Computed values

Crystal; Space group; Theory; Theoretical band gap with spin-orbit coupling [eV]
LaY2ScSb4; P2/m; r²SCAN+rVV10; 0.00
Ti2TaCo3; P4/mmm; r²SCAN; 0.00